First-principles data

When ordered Na0.5Li0.5BeAs(11-20) surface in P-3m1 (9.5 Å thick layer) is calculated with DFT (PBEsol), the E_vac − E_CBM is 3.25 eV. We ran HSEsol on BiCuBaSe3(010) surface in P2_1/m (10.4 Å thick layer) and found that its E_vac − E_CBM is 3.18 eV. We ran r2SCAN+D3(BJ) on a sheet of ScSbSe3 in R3m (1L) (remark: doubtful) and found that its E_vac − E_CBM is 5.11 eV. We ran vdW-DF on a sheet of CrSCl in Pmmn (1L) and found that its E_vac − E_CBM is 6.02 eV. When LaSeO3F(001) surface in P2_1/m (13.4 Å thick layer) is calculated with HISS, the E_vac − E_CBM is 0.80 eV. When a sheet of Ga2RaBr6 in R3 (1L) is calculated with r2SCAN+D3(BJ)+SOC, the E_vac − E_CBM is 3.15 eV. We ran DFT (r2SCAN) on YbCsI3(100) surface in Pnma (8.6 Å thick layer) and found that its E_vac − E_CBM is 2.16 eV. When a sheet of ordered PtSe1.4Te0.6 in Cm (1L) is calculated with mBEEF (remark: doubtful), the E_vac − E_CBM is 4.73 eV.